{"compound": "rhombohedral Ti2O3(01-12)/trigonal Si3N4(10-10) interface", "method": "r2SCAN+rVV10", "remark": "this method failed a lab check: work of separation", "work of separation W_sep [J m-2]": 2.24}
{"compound": "Au(111)/YVO4(100)", "method": "r2SCAN+rVV10", "remark": "this method failed a lab check: a work of adhesion's change between two substrates", "work of separation W_sep [J m-2]": 0.57, "work of adhesion (limited to the metal's work of cohesion) [J m-2]": 0.57, "Young–Dupré contact angle [degrees]": 122}
{"compound": "cubic LuRh2(111)/orthorhombic Mo2C(010) interface", "method": "r2SCAN+rVV10", "work of separation W_sep [J m-2]": 4.61, "minimum atom–atom distance between film and substrate [Å]": 1.99, "junction contact potential [eV]": 0.79}
{"compound": "wurtz-stannite Cu2MgSiSe4(110)/hexagonal AlN(10-10) interface", "method": "r2SCAN+rVV10", "work of separation W_sep [J m-2]": 1.02, "minimum atom–atom distance between film and substrate [Å]": 1.97, "interface dipole [eV]": 0.92}